Computed values

Nb on Mo's site beside Cl on S's site in free-standing monolayer 2H-MoS₂ / HSE06 (remark: not checked against measurements) / binding energy (positive if they attract) (between neutral defects): 1.89 eV
Ni on W's site beside an adatom of H in free-standing monolayer 2H-WSe2 / HSE06 (remark: not checked against measurements) / binding energy (positive if they attract) (between neutral defects): 2.24 eV
substitutional Zn at the B site with an adjacent H adatom in a freestanding h-BN monolayer / r2SCAN+rVV10 (remark: depends on the cell's size; not checked against measurements) / binding energy (positive if they attract) (between neutral defects): 4.01 eV